DFT results

| formula | space group | case | measured | method | result |
|---|---|---|---|---|---|
| Ge3In2S6 | R3m | on the lattice of Ge3Bi2S6 | - | r²SCAN | DOS near EF (about ±0.4 eV) 0.165 states/eV per atom |
| rhombohedral AgScSe2 | R3m, No. 160 | - | - | optB88-vdW | ΔHf -1.15 eV atom⁻¹ |
| rhombohedral GaHf2Mn3 | R-3m, No. 166 | - | - | mBEEF | ΔHf -0.12 eV atom⁻¹ |
| WN | Fm-3m | - | - | HSE | DOS near EF (about ±0.2 eV) 0.528 states/eV per atom; mean carrier speed at the Fermi energy 9.978 10⁵ m/s |
| cubic CoPdSi | F-43m, No. 216 | - | - | GGA-PBEsol | bulk elastic modulus 196 GPa |
| orthorhombic GeNiZr | Pnma, No. 62 | - | - | r²SCAN | DOS near EF (about ±0.4 eV) 0.433 states/eV per atom |
| rhombohedral PtTa2Ti3 | R-3m, No. 166 | - | - | r2SCAN+SOC | DOS near EF (about ±0.2 eV) 0.567 states/eV per atom |
| SC16 gallium monoarsenide | - | - | GaAs (F-43m): formation enthalpy -71 kJ/mol (298 K) | GGA-PBEsol | ΔHf -0.19 eV atom⁻¹ |